First-principles data

Task: estimate the LDA result for gallium on the tin site in SnGe$_{5}$SeTe$_{5}$ (Pm, #6) (1 out of 4) (remark: doubtful: it includes the strain energy of another functional's geometry).
Answer: substitution energy 0.0 eV

Task: estimate the GAM result for niobium on the titanium site (next to 2 As and 10 Ti) in Ti$_{3}$As (I$\bar{4}$, #82) (1 out of 24) (remark: doubtful: it includes the strain energy of another functional's geometry).
Answer: substitution energy 0.0 eV

Task: estimate the r2SCAN result for Ga substituting for Au (site 1 of 3) in Ca3Au4 (R-3) (1 in 16).
Answer: substitution energy 1.0 eV

Task: estimate the SevenNet-0 (machine-learned potential) result for nitrogen on the carbon site in tetragonal yttrium dicarbide (I4/mmm, #139) (1 out of 16).
Answer: substitution energy -1.2 eV